DFT results

1. wurtzite AlN (P6_3mc), H interstitial, overall spin moment 0 μB when the defect charge is +1, 1 μB when it is 0, metastable arrangement when it is +1: r2SCAN meta-GGA (remark: one charge is never the lowest (negative U); the carrier changes its orbital on the way; one vibration describes it poorly; from an extrapolated curve; such barriers missed their lab check, and real ones can be far lower) classical activation energy for electron capture at charge +1, from the CC diagram 0.22 eV, Eb (Marcus), electron capture, q = +1 0.14 eV, Marcus barrier height for hole trapping at the defect with charge 0 0.01 eV
2. organosilicate glass (SiCOH) with CH3/Si = 2/3 (Si27C18O45H54 model), one Xe atom: PBE0-D3(BJ) on r2SCAN+rVV10 geometries (remark: not checked against measurements; the glass is a bond-switching model) E(host + gas) − E(host) − E(free gas) at the most stable site (median of 5 cells) -0.25 eV
3. CH3CH(CH3)N adspecies on the Si termination of CoSi2(111): r2SCAN+rVV10//rev-vdW-DF2 (remark: the same calculation in rev-vdW-DF2 missed its lab check) E_form (ref. CH4(g), NH3(g), H2(g)) 2.24 eV
4. gas-phase reaction Al(hfac)Cl2 → Al(CF3C(O)CHCO)Cl2 + CF3, hfac: hexafluoroacetylacetonate: r2SCAN+rVV10//PBE0-D3(BJ) (remark: not checked against measurements) reaction enthalpy at 298 K 366.9 kJ/mol
5. gas-phase dissociative electron attachment e⁻ + dmap → (CH3)2NCH2CHCH3⁻ + O, parent molecule: 1-dimethylamino-2-propoxyl radical: ωB97M-V//ωB97X-D3(BJ) (remark: not checked against measurements) thermochemical threshold at 0 K 4.00 eV
6. CH2CHCHC on the Si-terminated (111) surface of C54-phase TiSi2: RPBE//rev-vdW-DF2 (remark: the same calculation in rev-vdW-DF2 missed its lab check; the surface itself rearranges) reaction energy of formation from gaseous CH4 and gaseous H2 5.59 eV
7. amorphous Al2O3 with 7.2 OH per nm², reaction O-H* + AlMe2(OiPr) → O-AlMe2* + iPrOH (AlMe2(OiPr) = isopropoxodimethylaluminium), 1.11 nm² cell, gas at 10 Pa: transition-state theory on r2SCAN+rVV10 (remark: this method missed its lab check on sticking probabilities; an unconfirmed saddle; includes a surface proton's move; one patch of a glass that a learned potential made; the slab has a lower form; with estimated vibrations) base-10 logarithm of the per-site net rate in s⁻¹ at 150 °C, assuming no competing reactions 4.4, base-10 logarithm of the per-site net rate in s⁻¹ at 250 °C, assuming no competing reactions 4.3, base-10 logarithm of the per-site net rate in s⁻¹ at 350 °C, assuming no competing reactions 4.3, base-10 logarithm of the per-site net rate in s⁻¹ at 450 °C, assuming no competing reactions 4.3
8. amorphous InGaZnO4 with 6.9 OH per nm², reaction O-H* + Si2Cl6 → O-Si(SiCl3)Cl2* + HCl (first ligand exchange; SiCl3 = trichlorosilyl), 1.16 nm² cell: r2SCAN+rVV10 (remark: not checked against measurements; a more strongly bound state lies off this path; one patch of a glass that a learned potential made) adsorption energy before reaction (negative if bound) -1.35 eV
9. amorphous indium gallium zinc oxide with an atomic ratio of In:Ga:Zn = 1:3:2, O atom (bonded to 2 Ga and 1 Zn at 1.85 to 2.06 Å), no defects, quench #4: LAK on r2SCAN geometries (remark: such values missed their lab check; a learned potential made the glass) ¹⁷O quadrupolar coupling constant C_Q -4.20 MHz
10. V_In–H complex near the a-HfO2/a-In3GaZn2O8 interface, 3.2 Å from interface 1 on the amorphous In3GaZn2O8 side: r2SCAN meta-GGA (remark: one site in one model; the glass itself may hold the carrier; the same calculation in HSE06 missed its lab check) (0/-2) charge transition level above the VBM of amorphous In3GaZn2O8 0.46 eV
11. cubic SrTiO3, Ni interstitial: r2SCAN meta-GGA (remark: a lower state may be missing) N_unpaired (q = +4) 2, N_unpaired (q = +3) 1, N_unpaired (q = +2) 0.0, N_unpaired (q = +1) 1, Ni local moment for q = +4 (PAW sphere) 0.57 μB, Ni local moment for q = +3 (PAW sphere) 0.52 μB
12. amorphous HfO2 with 6.7 OH per nm², reaction Hacac → acac* + H* (by O-H scission; Hacac = acetylacetone (enol)), 1.19 nm² cell: rev-vdW-DF2//r2SCAN+rVV10 (remark: not checked against measurements; one patch of a glass that a learned potential made) final-state energy with products adsorbed, relative to reactants at infinite separation -1.01 eV
13. the aqueous cleavage of the Si-N bond of SiH(NH2)2-NHSiH3 (a cluster model of hydrogen-rich nitride or polysilazane) by HF, 3 further explicit waters, etchant at 1 mol/L, associative path: r2SCAN-D4/SMD//B3LYP-D4 (remark: this method missed its lab check; in ωB97M-V/SMD it lies below a neighboring minimum, so is no barrier from that side) G(TS2) − G(separated reactants) for H transfer at 25 °C -21.9 kJ/mol, free energy of the H-transfer transition state TS4 relative to the isolated reactants at 25 °C -44.0 kJ/mol
14. SiIOC(CH3)(CHC(CH3)(O))* → acac* + SiI* on Co/Si-terminated CoSi(100), acac: acetylacetonate: optB88-vdW//rev-vdW-DF2 (remark: not checked against measurements; close to its periodic image, so may depend on the cell's size) energy change of the surface reaction, each species adsorbed on its own 0.26 eV
15. pristine Cu(111), tetrakis(dimethylamido)molybdenum adsorbed, lateral cell area: 0.88 nm²: RPBE//r2SCAN+rVV10 (remark: not checked against measurements; crowded by its periodic images) molecular adsorption energy (negative if bound) 1.89 eV
16. aqueous cleavage of the Si-O bond of Si(CH3)3-OSi(OH)3 (a cluster model of a silylated oxide or low-k film) by acetic acid, microsolvated by 3 extra waters, 1 mol/L etchant, associative route: B3LYP-D4/C-PCM (remark: this method missed its lab check) G(top) − G(bottom) at 25 °C for the two points that set the ωB97M-V barrier 120.6 kJ/mol